At the rev-vdW-DF2 level, subsurface F interstitial in Si/Ti-terminated C54-TiSi2(131) (axes a < b < c, the most weakly bound atom of an adsorbed layer of 5.4 F atoms/nm² (4 per cell), with the others left on the surface, most stable site 2.15 to 4.3 Å deep) (remark: metastable, as a structure with a displaced host atom lies lower) shows a maximum host-atom displacement induced by all F atoms in the cell of 1.11 Å and an elastic energy stored in the cell's host lattice by all its fluorine atoms of 2.38 eV.
According to rev-vdW-DF2, interstitial H in the subsurface of Al-terminated NiAl(100) (1.5 H atoms/nm², most stable site up to 2.15 Å deep) has a maximum displacement of the host atoms of 0.20 Å and an energy cost of distorting the host lattice of 0.19 eV.
According to rev-vdW-DF2, interstitial S in the subsurface of Si-terminated TaSi2(10-12) (1.0 S atoms/nm², most stable site 2.15 to 4.3 Å deep) (remark: a host atom moved far off its site; metastable, as a structure with a displaced host atom lies over 1 eV lower) has a maximum displacement of the host atoms of 1.22 Å and an energy cost of distorting the host lattice of 4.62 eV.
At the rev-vdW-DF2 level, the F adatom on the Si-terminated NiSi2(111) surface (the most weakly bound atom of an adsorbed layer of 9.8 F atoms/nm² (5 per cell), with the others left on the surface, most stable site) (remark: metastable, as a structure with another adatom moved lies lower) shows a maximum host-atom displacement induced by all F atoms in the cell of 0.85 Å and an elastic energy stored in the cell's host lattice by all its fluorine atoms of 1.14 eV.